DFT results

RhNi4 in I4/mmm, (110) surface, 7.2 Å film / GGA-PBEsol / electronic density of states near the Fermi level (within about 0.2 eV) 1.707 states/eV per atom / spin polarization ratio near the Fermi energy -59.58 % / maximum site-projected spin moment 0.855 μ_B
Mg3Ni4Sc in P4/mmm / r2SCAN meta-GGA / unit-cell parameter a 3.099 angstrom / c lattice constant 11.85 angstrom
Co2YZr in P4/mmm, (110) surface, 6.8 Å film / HSE06 hybrid DFT (remark: doubtful) / maximum site-projected spin moment 1.662 μ_B
AsCoTe in P213 / r2SCAN meta-GGA / enthalpy of formation -0.2 eV per atom
LiC2HO2 in P-1, As substituting for O (site 2 of 2), 1 in 16 / DD-r2SCANH / calculated largest energy gap near the Fermi level 3.649 eV / calculated E_gap (HOMO-LUMO) 3.649 eV / total magnetic moment per cell 1 μ_B / maximum site-projected spin moment 0.456 μ_B
Ga3RhSr in I4mm, neutral rhodium-site vacancy, 25-atom cell / r2SCAN+D3(BJ)-ATM / electronic density of states near the Fermi level (within about 0.4 eV) 0.478 states/eV per atom
GeSi4Sn in P-3m1, neutral silicon-on-tin antisite, 36-atom cell, from the pure elements / rev-vdW-DF2 (remark: doubtful: it includes the strain energy of another functional's geometry) / formation enthalpy -0.8 eV
InGaPSb in Pmm2, (100) surface, 10.5 Å film / sX-LDA / calculated electronic band gap 0.6 eV
Fe4Co3Ni3 in Pm, neutral Fe vacancy (next to 2 Co, 6 Fe and 4 Ni), 40-atom cell / r2SCAN+rVV10 / electronic density of states near the Fermi level (within about 0.4 eV) 0.826 states/eV per atom / spin polarization ratio near the Fermi energy -68.38 % / total magnetic moment per cell 72.56 μ_B / maximum site-projected spin moment 3.072 μ_B
half-Heusler AsCdNa, (110) surface, 18.4 Å film / SCAN+rVV10 (remark: doubtful: it includes the strain energy of another functional's geometry) / surface energy σ 0.5 J/m^2
Br5Cs2Rh in P4/mmm / r2SCAN meta-GGA / electronic density of states near the Fermi level (within about 0.4 eV) 0.896 states/eV per atom
GaInSe3 in Cc, (010) surface, 17.9 Å film / r2SCAN+D3(BJ)-ATM / surface energy σ 0.5 J/m^2
Sc3Cu4Sn2 in P31m, Fe substituting for Cu (9-fold site), 1 in 12 / N12 / electronic density of states near the Fermi level (within about 0.4 eV) 0.701 states/eV per atom / spin polarization ratio near the Fermi energy -10.76 % / total magnetic moment per cell 2.808 μ_B / maximum site-projected spin moment 2.287 μ_B
FeRhTi4 in P4/mmm / GGA-PBEsol / electronic density of states near the Fermi level (within about 0.2 eV) 0.814 states/eV per atom / GH 78.20 GPa / VRH-averaged elastic modulus E 203.6 GPa / elastic constant C11 308.4 GPa / elastic constant C12 101.6 GPa / elastic constant C13 118.6 GPa
Sn2TiO4 in P42/mbc, W substituting for Sn, 1 in 8 / PBEsol+U (remark: doubtful: the moment doesn't fit the electron count, so bands are partly filled on this k-mesh) / total magnetic moment per cell 1.333 μ_B / maximum site-projected spin moment 0.296 μ_B
CaLa2Zn in P4mm / PET-MAD-S 1.6 (machine-learned potential) (remark: without LO-TO splitting) / highest optical phonon frequency at Γ 152 cm-1